Computed values

one-shot HSE06 on r2SCAN+rVV10 orbitals and geometries gives a free-standing cubic (P-43m) HfO2(111) slab with 5 cation layers (at +1.5% biaxial strain, bare, held to its symmetry) (remark: not checked against measurements) an E_rel of the parent bulk at equal strain (ref. unstrained bulk m-phase, P21/c) of 196.1 meV per cation.